Calculated properties

| Formula | Space group | System | Method | Remark | Result |
|---|---|---|---|---|---|
| pristine (111) facet of Ni | - | ordered monolayer of the carboxylic acid C13H26O2 (R-COOH → RCOO* + ½ H2, R = dodecyl), grafting density 4.81 molecules/nm², 1 per simulation cell | r2SCAN+rVV10 on rev-vdW-DF2 geometries | this kind of calculation missed its lab check; such changes were mostly too negative | work-function modification Δϕ due to the coating -1.41 eV |
| Si0.5Ge0.5(100)-(2×1), with one Cl on each dimer atom | - | surface Si atom (bonded to Cl and 2 Ge, and to O of the adsorbate; 1.7 Å below the adsorbate-free surface's top heavy atom) beside adsorbed atomic O, coverage 0.82 per nm² | PBEsol ΔSCF on r2SCAN+rVV10 geometries | one random arrangement of the alloy; a bond of the surface opens | EB(Si 2p3/2) (adsorbate-free surface E_vac = 0, calibrated to one experimental line) 106.78 eV; Si 2p3/2 BE shift from the substrate signal 1.41 eV |
| monoclinic hafnium(IV) oxide | - | vacant oxygen site neighboring a strontium dopant on a hafnium site, charge -1, spin 1/2, on the O site with 3 Hf at a mean 2.08 Å, about C1 symmetry, nucleus: Sr with 6 O at 2.27 to 2.54 Å, part of the defect, 3.74 Å from the atom with the most spin | r2SCAN on HSE06 geometries | - | nuclear quadrupole coupling constant of ⁸⁷Sr 102 MHz; Voronoi spin population of the atom 0.157 electrons |
| α-Al2O3 | R-3c | Hf on Al's site next to a vacancy of Al, charge 0, spin 1, about C1 symmetry, nucleus: O with 4 Al at 1.85 to 2.10 Å, 5.55 Å from the atom with the most spin | r2SCAN on HSE06 geometries | in a test radical the isotropic part was over 25% off the all-electron value | ¹⁷O hyperfine coupling (Axx + Ayy + Azz)/3 -20.0 MHz; uniaxial hyperfine constant b of the oxygen-17 nucleus (A∥ = a + 2b) -12.8 MHz |